- α-cristobalite SiO2(101) with 2.4 OSiMe3 and 2.4 OH per nm², surface C atom (bonded to 3 H, and to F of the adsorbate; 0.9 Å below the adsorbate-free surface's top heavy atom) beside reacted F2 (split into F (on Si) and CH3F (with CH3 from the slab, with no bond to the surface)), coverage 0.61 per nm²: r²SCAN+rVV10 (remark: one of several forms of this termination; other products may be lower) bond length C-H 1.09 Å, bond length C-F (to the adsorbate) 1.41 Å